## triclinic Pb6B10O21 in P-1, #2, fluorine atom occupying an oxygen lattice site (FO), 2i site, fractional coordinates 0.45, 0.78, 0.47, growth regime where this defect forms most readily
r2SCAN with HSE06 band edges results
energy of defect formation with the Fermi level at the gap centre: 0.77 eV

## HgCd3S4 in P-43m, S on Cd's site, in the growth that favours it most
r2SCAN+rVV10 with HSE06 band edges results
remark: further charges may be stable
energy of defect formation with the Fermi level at the gap centre: 1.99 eV

## tetragonal tritin tetroxide in P42/mbc, #135, carbon atom occupying an oxygen lattice site (CO), Wyckoff position 8h (0.1, 0.62, 0), at the chemical potential limit most favourable to the defect
r2SCAN with HSE06 band edges results
remark: further charges may be stable
energy of defect formation with the Fermi level at the gap centre: 3.29 eV

## Cu2CdGeTeSe3 in Cm, Se on Te's site, in the growth that favours it most
r2SCAN+rVV10 with HSE06 band edges results
energy of defect formation with the Fermi level at the gap centre: -0.08 eV

## orthorhombic C2H6KN4O4P in Fdd2, #43, (0 1 0) surface plane, top layer H (out of NH), then NH (out of NH2), CO, O, H (out of NH2), NH, KP, N (out of NH) and NH2
r2SCAN+rVV10 results
isotropic surface stress f (tensile positive): -0.2 N/m

## monoclinic lanthanum orthoantimonate in P21/c, #14, fluorine atom occupying an oxygen lattice site (FO), 4e Wyckoff site, (x, y, z) = (0.09, 0.12, 0.33)
hybrid DFT (HSE06) results
ε(+1/-1) − E_v: 3.65 eV
E_c − ε(+1/-1): 1.31 eV

## tetragonal Ta2La2SrN6 in I4/mmm, #139, (1 0 1) surface plane, top layer TaN, then N, from the bulk band edges
DFT (r2SCAN) results
electron affinity (EA): 3.17 eV

## zircon-type hafnium silicate, hydrogen-vacancy pair (H_i–V_O)
DFT (r2SCAN) results
metastable ε(+3/+2) − E_v: 2.84 eV
metastable ε(0/-1) − E_v: 4.34 eV